r²SCAN gives ZrFe3Ge2 [P63/mmc] a Ge 4p electron count per atom (filled states) of 3.2 and an occupied Ge 4p band center relative to the Fermi level of -3.86 eV. r2SCAN+rVV10 gives Rb4MnAs2S8 [No. 2] an As 4p electron count per atom (filled states) of 2.8, a S 3p electron count per atom (filled states) of 4.8 and a band center ε_3p − E_VBM of occupied S states of -2.32 eV. r²SCAN gives Sc7SbS5 [No. 63] a Sc 3d electron count per atom (filled states) of 2.0, an occupied Sc 3d band center relative to the Fermi level of -2.85 eV, a Sb 5s electron count per atom (filled states) of 1.5, an occupied Sb 5s band center relative to the Fermi level of -10.14 eV, a Sb 5p electron count per atom (filled states) of 4.0 and an occupied Sb 5p band center relative to the Fermi level of -3.32 eV. r²SCAN gives CsRb2ZnF6 [No. 14] a F 2p electron count per atom (filled states) of 5.7 and an occupied F 2p band center relative to the Fermi level of -1.73 eV. r²SCAN gives URhGe [No. 62] a U 6d electron count per atom (filled states) of 2.7, an occupied U 6d band center relative to the Fermi level of -3.03 eV, a U 5f electron count per atom (filled states) of 2.9, an occupied U 5f band center relative to the Fermi level of -0.78 eV, a Rh 4d electron count per atom (filled states) of 8.2 and an occupied Rh 4d band center relative to the Fermi level of -2.92 eV. r²SCAN gives ZrNiIn5 [P4/mmm] an In 5p electron count per atom (filled states) of 2.1 and an occupied In 5p band center relative to the Fermi level of -3.91 eV. r²SCAN predicts that Fe3Ni12Ru [No. 123] has a Fe 3d electron count per atom (filled states) of 6.6, an occupied Fe 3d band center relative to the Fermi level of -3.84 eV, a Ni 3d electron count per atom (filled states) of 8.8, an occupied Ni 3d band center relative to the Fermi level of -2.52 eV, a Ru 4d electron count per atom (filled states) of 7.4 and an occupied Ru 4d band center relative to the Fermi level of -3.41 eV. r²SCAN predicts that Ca3Ag7Al2 [No. 166] has an Ag 4d electron count per atom (filled states) of 9.8, an occupied Ag 4d band center relative to the Fermi level of -5.21 eV, an Al 3p electron count per atom (filled states) of 2.7 and an occupied Al 3p band center relative to the Fermi level of -3.04 eV.